First-principles data

antiparallel bilayer of GaSe-type AlS on PtS2 in AbC CbbC stacking, site order bottom to top, uppercase = anion, coherently strained layers by rev-vdW-DF2 (remark: not checked against measurements) -> energy relative to AbC AccA stacking 76.97 meV per unit cell, interlayer spacing between the facing atomic planes 3.689 Å, electrostatic potential step (vacuum above minus below) 83.7 mV
single B atom inserted into amorphous Ti60Ni40, in one cell, at the most stable site, with nearby atoms Ni 2.12, Ni 2.17, Ti 2.32, Ti 2.39, Ti 2.44, Ti 2.45, Ti 2.53, Ti 2.56, Ti 2.59 Å away, without zero-point energy by RPBE on rescaled r2SCAN geometries (remark: not checked against measurements; a most stable site has a host atom moved to another place, and a lower one may have been missed; a learned potential made the glass) -> solution energy at the most stable site (per atom, from α-rhombohedral B) -1.55 eV
SiF4 on Ir(100) by detailed balance with unit sticking on r2SCAN+rVV10//rev-vdW-DF2 (remark: the same calculation in rev-vdW-DF2 missed its lab check on binding energies) -> log10 of the desorption rate constant in s⁻¹ (200 °C) 11.9, log10 of the desorption rate constant in s⁻¹ (300 °C) 12.3, log10 of the desorption rate constant in s⁻¹ (400 °C) 12.6
Si vacancy near the SiO2 interface on both polar faces of 4H-SiC (model 4), 6.4 Å into the 4H-SiC from interface 2, the C face, (000-1), of 4H-SiC against SiO2, at a site bonded to 4 C, Fermi level at the VBM of 4H-SiC, against Si by DFT (r2SCAN) (remark: one site in one model; the defect moves or rebonds away from this site; not checked against measurements) -> formation energy (charge +2) 4.85 eV, formation energy (charge +1) 5.72 eV